Computed values

A surface Ir atom (bonded to 9 Ir, and to O of the adsorbate; 0.1 Å above the adsorbate-free surface's top heavy atom) beside the adsorbed product of the step AlMe2(OiPr) → AlMe(OiPr)* + Me* on bare (111)-oriented iridium surface (coverage 0.98 per nm²) was studied in r²SCAN+rVV10 (remark: the product may have lower forms), where its minimum bond distance r_min(Ir–Ir) equals 2.69 angstrom, its maximum Ir–Ir bond length equals 2.79 angstrom and its Ir(surface)-O(adsorbate) bond distance equals 2.13 angstrom.